First-principles data

According to r2SCAN meta-GGA, the Co-Ti complex formed by replacing two Cu atoms with one Co and one Ti in cubic Cu (No. 225) (108-site supercell, pair separation 3.60 Å, lattice-site separation 3.57 Å, 4 common host neighbors) (remark: a lower filling of the d orbitals may be missing) has a magnetic moment on the Co atom of 1.87 μ_B and a magnetic moment on the Ti atom of 0.01 μ_B.